Simulation summary

When the etch step *NH + HCl(g) → Cl (on 1 Ti) + *NH-H (HCl splitting its H-Cl bond; once the site has reacted with 1 HCl) on unpassivated TiN(100) surface (1.16 nm² supercell) is calculated with r2SCAN+rVV10, the Bader charge of the reacting Ti atom at the transition state is 1.85 e, the Bader charge of the reacting N atom at the transition state is -1.68 e, the Bader charge of the reacting Cl atom at the transition state is -0.52 e and the Bader charge of the reacting H atom at the transition state is 0.37 e. We ran r2SCAN+rVV10 on the reaction Hf(NMe2)4 → C8H23HfN4* + H* (by C-H scission; Hf(NMe2)4 = tetrakis(dimethylamido)hafnium) at a full inhibitor layer of pyridine (bound by pyridine → C5H4N* + H*; 3.8 per nm²) on bare (001) face of TiSi2 in the C54 structure (Strukturbericht notation) (surface cell area 1.57 nm²) (remark: the slab has a lower form) and found that its Bader charge of the reacting Ti atom at the transition state is 1.34 e, its Bader charge of the reacting Si atom at the transition state is -0.61 e, its Bader charge of the reacting C atom at the transition state is 0.57 e and its Bader charge of the reacting H atom at the transition state is -0.47 e. When the ligand transfer O* + SOCl2 → O-SOCl* + Cl*, which hands Cl to a top Ti atom (originally bonded to 5 O) on adsorbate-free rutile-type TiO2(110) (1.15 nm² supercell) is calculated with r2SCAN+rVV10 (remark: sensitive to the slab's thickness), the Bader charge of the reacting Ti atom at the transition state is 2.34 e, the Bader charge of the reacting O atom at the transition state is -1.07 e, the Bader charge of the reacting S atom at the transition state is 1.82 e and the Bader charge of the reacting Cl atom at the transition state is -0.47 e. When the etch step (*O)3Ti(OH) + HCl(g) → (*O)3TiCl + H2O(g) (HCl replacing OH; Ti in place of the reacting Si atom) on (101)-oriented α-cristobalite SiO2 with 4.9 single surface silanol groups per square nanometer (cell area 1.63 nm²) is calculated with r2SCAN+rVV10 (remark: the saddle covers only a later part of the step; charges from the smooth valence density), the Bader charge of the reacting Ti atom at the transition state is 2.26 e, the Bader charge of the reacting O atom at the transition state is -1.32 e, the Bader charge of the reacting Cl atom at the transition state is -0.61 e and the Bader charge of the reacting H atom at the transition state is 0.63 e. We ran r2SCAN+rVV10 on the etch step (*N)2(*NH)TiF + HF(g) → (*N)2TiF2···*NH2 (HF adding across the Ti-N back bond (to *NH); Ti in place of the reacting Si atom) on β-Si3N4(0001) slab capped with 6.0 NH2/nm² and 6.0 NH/nm² (cell area 1.50 nm²) (remark: charges from the smooth valence density) and found that its Bader charge of the reacting Ti atom at the transition state is 2.14 e, its Bader charge of the reacting N atom at the transition state is -1.73 e, its Bader charge of the reacting F atom at the transition state is -0.82 e and its Bader charge of the reacting H atom at the transition state is 0.76 e. We ran r2SCAN+rVV10 on the reaction Ti(NMe2)4 → Ti(NMe2)3* + NMe2* (Ti(NMe2)4 = tetrakis(dimethylamido)titanium) on bare Cu(111) slab (surface cell area 0.88 nm²) (remark: crowded by its periodic images) and found that its Bader charge of the reacting Ti atom at the transition state is 1.91 e and its Bader charge of the reacting N atom at the transition state is -1.11 e. We ran r2SCAN+rVV10 on the etch step CF3I(g) → CF3 (on 1 O and 1 Ti) + I (on 1 Ti) (CF3I breaking its C-I bond) on bare (001) face of tetragonal-phase SrTiO3, terminated by a TiO2 plane (1.21 nm² supercell) and found that its Bader charge of the reacting Ti atom at the transition state is 2.25 e, its Bader charge of the reacting O atom at the transition state is -1.09 e, its Bader charge of the reacting C atom at the transition state is 1.95 e and its Bader charge of the reacting I atom at the transition state is -0.23 e.